LaF3(0001), ligand transfer F* + SiBr(CH3)3 → Br* + SiF(CH3)3, which hands Br to a top La atom (originally bonded to 9 F), 1.33 nm² cell | transition-state theory on HSE06-D3(BJ)//r2SCAN+rVV10 (remark: r2SCAN+rVV10 missed its lab check on barriers) | log10 of the rate of crossing the barrier in s⁻¹ (from the gas at 1 Torr, per free site, 150 °C) -1.2 | log10 of the rate of crossing the barrier in s⁻¹ (from the gas at 1 Torr, per free site, 250 °C) -1.0 | log10 of the rate of crossing the barrier in s⁻¹ (from the gas at 1 Torr, per free site, 350 °C) -0.9 | log10 of the rate constant of crossing the barrier in s⁻¹ (from the adsorbed state, 150 °C) 2.5 | log10 of the rate constant of crossing the barrier in s⁻¹ (from the adsorbed state, 250 °C) 4.2 | log10 of the rate constant of crossing the barrier in s⁻¹ (from the adsorbed state, 350 °C) 5.3
GB diffusion of Sb in the Σ5 (310)[001] symmetric tilt GB of fcc Rh | r2SCAN (remark: this method missed its lab check) | energy of the substitutional Sb above the most stable state of Sb there 0.00 eV | energy of the pair of substitutional Sb and a vacancy on Rh sites above the most stable state of Sb there 0.78 eV | energy of the Sb interstitial or interstitialcy above the most stable state of Sb there 1.09 eV
clean Mo(110) surface, band of the antisymmetric Mo-C stretch of C bonded to Co, three Mo and O (mixed with the Co-C stretch of C bonded to Co, three Mo and O; the lower in wavenumber of 2 such; one mode per cell) at the reacting site after the step CoCp(CO)2 → Co(C5H5)(CO)* + CO*, 1.1 nm² cell | rev-vdW-DF2 (remark: not checked against measurements; the product may have lower forms) | infrared intensity (per cell, field normal to the surface) 0.1 km/mol
aqueous F⁻-induced Si–Si bond cleavage in SiH₃–SiH₃, a cluster model for silicon, 6 further explicit waters, etchant at 1 mol/L, associative path | ωB97M-V/C-PCM//B3LYP-D4 (remark: this method missed its lab check; rough, as its top isn't a saddle) | Gibbs energy barrier at 25 °C (largest rise from the reactants or any minimum reached first) 82.4 kJ/mol | log10 of the Eyring rate per bond in s⁻¹ (25 °C, 1 mol/L of etchant) -1.6